Crystal  Space group  Method  Atomic volume [Å^3/atom]
monoclinic KCaCoCl₅  C2/c, #15  r2SCAN+U+rVV10  28.1
rhombohedral Pt₃B₂  R3̄c, #167  DFT (r2SCAN)  12.3
orthorhombic Na₂LiCuTe₂  Ibam, #72  DFT (r2SCAN)  23.5
orthorhombic Ca₃YS₄  Cmmm, #65  DFT (r2SCAN)  22.4
rhombohedral Hf₄C₂Te  R3̄m, #166  DFT (r2SCAN)  17.2
tetragonal V₄WFe  P4/mmm, #123  DFT (r2SCAN)  13.4
monoclinic SnGeO₃  C2/c, #15  DFT (r2SCAN)  14.6
Na4CaFe4(PO4)6  C2  r2SCAN+U  11.5
LaSiB  P-6m2  DFT (r2SCAN)  17.4
rhombohedral SrLa₂Co  R3̄m, #166  DFT (r2SCAN)  37.2
orthorhombic Ca₇Sn₂GeN₂  Cmmm, #65  DFT (r2SCAN)  23.4
monoclinic Ag₃MnI₂Cl₆  C2/m, #12  r2SCAN+U+rVV10  24.9
Y8Ge3AsTe3  R-3m  r2SCAN+rVV10  28.3
tetragonal Mn₂CoGe  P4/mmm, #123  DFT (r2SCAN)  13.3
Mn4Ni2GeSi  P-4m2  DFT (r2SCAN)  12.5
rhombohedral Sc₄IrPt₂  R3̄m, #166  DFT (r2SCAN)  19.2